DFT results

r2SCAN run on Zr3C2Bi2 (R-3m), (0001) surface plane finished: work function Φ = 4.23 eV
r2SCAN run on NiBe3 (I4/mmm), (101) surface, no spin finished: work function Φ = 4.60 eV
r2SCAN run on Re5B2P (I4/mcm), (111) surface plane finished: work function Φ = 4.79 eV
r2SCAN run on VMo2Si6 (Immm), (001) surface plane finished: work function Φ = 4.47 eV
r2SCAN run on Pd8Ge (I4/mmm), (100) surface plane finished: work function Φ = 4.87 eV
r²SCAN+rVV10 run on Ga5As4 (I-4m2), (100) surface plane finished: work function Φ = 4.77 eV
r2SCAN run on NiGe (P2_13), (210) surface plane, no spin finished: work function Φ = 4.57 eV
r2SCAN run on TiTaCN (P6_3mc), (10-10) surface plane finished: work function Φ = 3.78 eV
r²SCAN+rVV10 run on BaHfTe2 (P6_3/mmc), (10-12) surface plane finished: work function Φ = 2.75 eV
r2SCAN run on Sc6Al2N (Fm-3m), (311) surface finished: work function Φ = 3.37 eV
vdW-DF-cx run on ScPo2 (P-3m1), (0001) surface plane finished: work function Φ = 5.23 eV
r2SCAN run on Ti3VO6 (R-3), (10-17) surface plane finished: work function Φ = 3.32 eV
r2SCAN run on NbSi (Cmcm), (111) surface plane finished: work function Φ = 4.45 eV
r²SCAN+rVV10 run on Rh3Bi4 (C2/m), (001) surface plane finished: work function Φ = 4.27 eV
r2SCAN run on NbGaAl2 (I-4m2), (112) surface plane finished: work function Φ = 4.26 eV
r2SCAN run on Sm6Os5Be7 (P6_3/mcm), (21-30) surface plane finished: work function Φ = 2.91 eV
r2SCAN run on ZrGa2 (Imma), (001) surface plane finished: work function Φ = 4.38 eV
r2SCAN run on PtZn3 (Pm-3m), (110) surface plane finished: work function Φ = 4.65 eV
PBEsol run on LaTi3VN5 (Pmmn), (001) surface plane finished: work function Φ = 1.70 eV
r2SCAN run on Cd2Al2C (R-3m), (0001) surface plane finished: work function Φ = 4.20 eV
r²SCAN+rVV10 run on K2TaSe2 (P6_3/mmc), (0001) surface plane finished: work function Φ = 3.32 eV
vdW-DF-cx run on Hf2Bi2N (R-3m), (0001) surface plane finished: work function Φ = 4.01 eV
PBEsol run on Zr2VAl3 (R-3m), (02-21) surface plane finished: work function Φ = 3.87 eV
r2SCAN run on Hf3NiPt2 (Cmcm), (001) surface, no spin finished: work function Φ = 4.21 eV